First-principles data

GaAs<sub>0.875</sub>P<sub>0.125</sub>/Al<sub>0.6875</sub>Ga<sub>0.3125</sub>As heterojunction, coherently strained to (001)-oriented GaAs by HSE06 + spin-orbit coupling -> conduction-band offset (second layer minus the first layer) 0.188 eV, valence-band offset (first layer minus the second layer) 0.365 eV, computed bandgap of the first layer 1.40 eV, computed bandgap of the second layer 1.95 eV
C2/c PrNbO4(22-1) on Pmn21 AgCd2GaS4(010) by r2SCAN+rVV10 with HSE06 band edges (remark: 4f levels left out) -> valence-band offset (film minus the substrate) -1.44 eV, conduction-band offset (film minus the substrate) 1.57 eV
Ti<sub>2</sub>AlN(0001) on germanium(111) by r2SCAN+rVV10 (remark: this method failed a lab check: work of separation) -> work of separation 3.29 J/m²
lanthanum hafnate (110) on cubic germanium telluride (110) by r2SCAN+rVV10 -> work of separation 0.486 J/m², shortest nearest-neighbor distance across the interface 1.86 Å, interfacial dipole energy -1.32 eV
Fe<sub>3</sub>Al<sub>2</sub>Si<sub>4</sub>(010) contact to antimony selenide (100) by r2SCAN+rVV10 with HSE06 band edges (remark: this method failed a lab check: a barrier's change between two metals on one substrate) -> Schottky barrier Φ<sub>n</sub> 0.494 eV, Schottky barrier Φ<sub>p</sub> 0.846 eV
silver(100) on zirconium triselenide (001) by r2SCAN+rVV10 -> shortest nearest-neighbor distance across the interface 2.62 Å, interfacial dipole energy -0.680 eV
Ti<sub>2</sub>GaC(0001) contact to MgAs<sub>4</sub>(100) by r2SCAN+rVV10 with HSE06 band edges (remark: this method failed a lab check: a barrier's change between two metals on one substrate) -> Schottky barrier Φ<sub>n</sub> 0.807 eV, Schottky barrier Φ<sub>p</sub> 0.596 eV
titanium aluminide (110) contact to beryllium selenide (110) by r2SCAN+rVV10 with HSE06 band edges (remark: this method failed a lab check: a barrier's change between two metals on one substrate) -> Schottky barrier Φ<sub>n</sub> 1.20 eV, Schottky barrier Φ<sub>p</sub> 2.14 eV
P6/mmm NdGa2(0001) on Fm-3m Rb2Se(111) by r2SCAN+rVV10 (remark: this method failed a lab check: work of separation) -> work of separation 0.466 J/m²
I4/mmm TiAl3(001) on C2/c SrGa4O7(110), fit 2 by r2SCAN+rVV10 -> shortest nearest-neighbor distance across the interface 1.86 Å, interfacial dipole energy 1.14 eV
indium monoselenide (0001) (P-6m2)/cubic cadmium sulfide (111)B, lattice match 2 by r2SCAN+rVV10 with HSE06 band edges -> valence-band offset (film minus the substrate) -0.000724 eV, conduction-band offset (film minus the substrate) -1.01 eV
barium magnesium fluoride (010)/lanthanum scandate (001) by r2SCAN+rVV10 with HSE06 band edges -> valence-band offset (film minus the substrate) -3.57 eV, conduction-band offset (film minus the substrate) 0.0586 eV
Ti-ended lead titanate (100)–silver(111) interface by r2SCAN+rVV10 -> interfacial spacing d 2.45 Å
LaScO3/SrZrO3 on BiScO3(001) by a dielectric-dependent hybrid + spin-orbit coupling -> valence-band offset (first layer minus the second layer) 0.574 eV, computed bandgap of the first layer 6.18 eV, computed bandgap of the second layer 5.88 eV
lead sulfide (100) on indium phosphide (100) by r2SCAN+rVV10 -> work of separation 0.795 J/m², shortest nearest-neighbor distance across the interface 2.76 Å, interfacial dipole energy -0.544 eV
monolayer bismuth oxybromide in contact with titanium(10-11) by r2SCAN+rVV10 (remark: the sheet didn't stay whole) -> unrelaxed separation energy per unit area 2.64 J/m², height of the monolayer above the substrate surface 1.96 Å, contact work function 4.18 eV, vacuum level shift on adding the 2D layer 0.794 eV